Simulation summary

gas-phase EI fragmentation TiCl₄ + e⁻ → [TiCl₃]⁺ + Cl + 2e⁻; B2GP-PLYP-D3(BJ)//ωB97X-D3(BJ) (remark: not checked against measurements); thermochemical onset at 0 K: 12.77 eV
the gas-phase dissociative electron attachment e⁻ + InEtCl → InEt + Cl⁻; r2SCAN-D4//ωB97X-D3(BJ) (remark: not checked against measurements); thermochemical onset at 0 K: -0.43 eV
the gas-phase dissociative electron attachment e⁻ + SiCl2(NCMe) → SiCl2⁻ + MeCN, NCMe: acetonitrile; r2SCAN-D4//ωB97X-D3(BJ) (remark: not checked against measurements); thermochemical onset at 0 K: -0.84 eV
gas-phase dissociative ionization e⁻ + P(NMe2)3 → P(NMe2)2 + NMe2⁺ + 2 e⁻; r2SCAN-D4//ωB97X-D3(BJ) (remark: not checked against measurements; a ground state's spin is unsure; the ion is taken intact, though it has a lower isomer); thermochemical onset at 0 K: 11.21 eV
the gas-phase dissociative ionization e⁻ + CuCl(NH3) → Cu(NH3)⁺ + Cl + 2 e⁻; PBE0-D3(BJ)//ωB97X-D3(BJ) (remark: not checked against measurements); thermochemical onset at 0 K: 10.74 eV
electron-induced heterolytic dissociation Co(CO)₂ → Co(CO)⁻ + CO⁺ in the gas phase; r2SCAN-D4//ωB97X-D3(BJ) (remark: not checked against measurements; the double hybrid and the other functionals disagree); thermochemical onset at 0 K: 14.88 eV
gas-phase EI fragmentation MoF₄Cl + e⁻ → [MoF₄]⁺ + Cl + 2e⁻; B2GP-PLYP-D3(BJ)//ωB97X-D3(BJ) (remark: not checked against measurements); thermochemical onset at 0 K: 12.14 eV
gas-phase dissociative ionization e⁻ + RhMeF2 → RhMeF⁺ + F + 2 e⁻; B2GP-PLYP-D3(BJ)//ωB97X-D3(BJ) (remark: not checked against measurements); thermochemical onset at 0 K: 12.97 eV
gas-phase dissociative electron attachment e⁻ + SiH2(nBu) → SiH(nBu) + H⁻; r2SCAN-D4//ωB97X-D3(BJ) (remark: not checked against measurements); thermochemical onset at 0 K: 2.35 eV
the gas-phase dissociative electron attachment e⁻ + ZnMeCl → ZnCl + CH3⁻; ωB97M-V//ωB97X-D3(BJ) (remark: not checked against measurements); thermochemical onset at 0 K: 3.18 eV
gas-phase EI fragmentation MnI(CO)₂ + e⁻ → [Mn(CO)₂]⁺ + I + 2e⁻; r2SCAN-D4//ωB97X-D3(BJ) (remark: not checked against measurements); thermochemical onset at 0 K: 9.79 eV
gas-phase dissociative ionization e⁻ + PH2(OSiMe3) → PH2 + OSiMe3⁺ (rearranged) + 2 e⁻; ωB97M-V//ωB97X-D3(BJ) (remark: not checked against measurements); thermochemical onset at 0 K: 9.94 eV
gas-phase dissociative ionization e⁻ + Cu(NEt2) → Cu + NEt2⁺ (rearranged) + 2 e⁻; r2SCAN-D4//ωB97X-D3(BJ) (remark: not checked against measurements); thermochemical onset at 0 K: 7.26 eV
gas-phase dissociative ionization e⁻ + GaMe(OSiH3) → GaMe + SiH3O⁺ (rearranged) + 2 e⁻; ωB97M-V//ωB97X-D3(BJ) (remark: not checked against measurements); thermochemical onset at 0 K: 9.19 eV
gas-phase electron-impact dissociative ionization WCl₄Br + e⁻ → Br⁺ + WCl₄ + 2e⁻; r2SCAN-D4//ωB97X-D3(BJ) (remark: not checked against measurements); thermochemical onset at 0 K: 14.13 eV
gas-phase electron-impact dissociative ionization e + FeCl(CO)₄ → FeCl(CO)₃⁺ + CO + 2e; B2GP-PLYP-D3(BJ)//ωB97X-D3(BJ) (remark: not checked against measurements); thermochemical onset at 0 K: 9.54 eV
the gas-phase ion-pair formation e⁻ + SiH2ClBr → SiH2Br⁺ + Cl⁻ + e⁻; ωB97M-V//ωB97X-D3(BJ) (remark: not checked against measurements); thermochemical onset at 0 K: 8.82 eV
gas-phase dissociative ionization e⁻ + WOCl4(SMe2) → WOCl3(SMe2) + Cl⁺ + 2 e⁻; ωB97M-V//ωB97X-D3(BJ) (remark: not checked against measurements); thermochemical onset at 0 K: 15.23 eV
gas-phase reaction e + MgCl → Cl⁺ + Mg + 2e; PBE0-D3(BJ)//ωB97X-D3(BJ) (remark: not checked against measurements); thermochemical onset at 0 K: 16.27 eV
gas-phase dissociative ionization e⁻ + AlCl2(OiPr) → AlCl2 + OiPr⁺ (rearranged) + 2 e⁻; ωB97M-V//ωB97X-D3(BJ) (remark: not checked against measurements); thermochemical onset at 0 K: 10.50 eV
gas-phase EI fragmentation ZrF₃(NH₂) + e⁻ → [ZrF₂(NH₂)]⁺ + F + 2e⁻; r2SCAN-D4//ωB97X-D3(BJ) (remark: not checked against measurements); thermochemical onset at 0 K: 13.68 eV
the gas-phase dissociative electron attachment e⁻ + WOI2 → WOI + I⁻; ωB97M-V//ωB97X-D3(BJ) (remark: not checked against measurements); thermochemical onset at 0 K: 0.35 eV
gas-phase ion-pair formation e⁻ + Ru(CO)4(thf) → Ru(CO)3(thf)⁻ + CO⁺ + e⁻, thf: tetrahydrofuran; r2SCAN-D4//ωB97X-D3(BJ) (remark: not checked against measurements); thermochemical onset at 0 K: 14.14 eV
reaction MoCl(CO)₅(g) + e⁻ → MoCl(CO)₄(g) + CO⁺(g) + 2e⁻; PBE0-D3(BJ)//ωB97X-D3(BJ) (remark: not checked against measurements); thermochemical onset at 0 K: 15.18 eV
the gas-phase dissociative ionization e⁻ + GaMe2(hfac) → GaMe2⁺ + hfac + 2 e⁻, hfac: hexafluoroacetylacetonato; B2GP-PLYP-D3(BJ)//ωB97X-D3(BJ) (remark: not checked against measurements); thermochemical onset at 0 K: 11.02 eV
dissociative electron attachment to gas-phase H₂S₂ yielding SH⁻ + SH, parent molecule: disulfane; B2GP-PLYP-D3(BJ)//ωB97X-D3(BJ) (remark: not checked against measurements); thermochemical onset at 0 K: 0.38 eV
gas-phase EI fragmentation SiHBrI₂ + e⁻ → [SiHBrI]⁺ + I + 2e⁻; B2GP-PLYP-D3(BJ)//ωB97X-D3(BJ) (remark: not checked against measurements); thermochemical onset at 0 K: 10.44 eV
gas-phase dissociative electron attachment e⁻ + In(NEtMe)2 → In(NEtMe) + NEtMe⁻; B2GP-PLYP-D3(BJ)//ωB97X-D3(BJ) (remark: not checked against measurements); thermochemical onset at 0 K: 0.04 eV
gas-phase ion-pair formation e⁻ + TaMeCl4 → TaCl4⁺ + CH3⁻ + e⁻; r2SCAN-D4//ωB97X-D3(BJ) (remark: not checked against measurements); thermochemical onset at 0 K: 9.41 eV
gas-phase dissociative ionization e⁻ + RhCp(CNMe) → RhCp⁺ + CNMe + 2 e⁻, CNMe: methyl isocyanide; ωB97M-V//ωB97X-D3(BJ) (remark: not checked against measurements; a ground state's spin is unsure); thermochemical onset at 0 K: 8.24 eV
the gas-phase dissociative ionization e⁻ + SiCpH2 → SiCpH⁺ + H + 2 e⁻; CCSD(T)//ωB97X-D3(BJ) (remark: not checked against measurements); thermochemical onset at 0 K: 9.72 eV
gas-phase dissociative electron attachment e⁻ + TaCl3(OtBu) → TaCl3⁻ + OtBu; PBE0-D3(BJ)//ωB97X-D3(BJ) (remark: not checked against measurements; a ground state's spin is unsure); thermochemical onset at 0 K: 3.23 eV